Simulation summary

wurtzite gallium mononitride (P6<sub>3</sub>mc), As substituting for N paired with Ca substituting for Ga (AsN–CaGa), charge 0, spin 1/2, about C3v symmetry, nucleus: Ga with 4 N at 1.96 to 1.97 Å, 3.12 Å from the atom with the most spin
functional: PBEsol on HSE06 geometries
⁶⁹Ga quadrupolar coupling constant C<sub>Q</sub>: 1.13 MHz
local spin population from Voronoi analysis: 0.004 electrons